Computed values

## Ru(0001), with a quarter layer of O in hcp hollows (2×2), surface Ru atom (bonded to 9 Ru, and to C of the adsorbate; 1.1 Å below the adsorbate-free surface's top heavy atom) beside intact adsorbed CO, coverage 0.99 per nm²
PBEsol ΔSCF on r²SCAN+rVV10 geometries results
Ru 3d5/2 core-level binding energy (CLBE, Fermi-level reference, aligned to one measured peak): 279.78 eV
ruthenium 3d5/2 core-electron binding energy shift (ΔCEBE) from the same level in the substrate: -0.21 eV

## clean RuAl(110), surface Ru atom (bonded to 6 Al and 4 Ru, and to N of the adsorbate; 0.2 Å above the adsorbate-free surface's top heavy atom; one of 2 alike) beside intact adsorbed NH2, coverage 1.00 per nm²
RPBE ΔSCF on r²SCAN+rVV10 geometries results
remark: its lab check passed, but had no case like this; its calibration, in a metal, may not carry over
Ru 3d5/2 core-level binding energy (CLBE, Fermi-level reference, aligned to one measured peak): 279.05 eV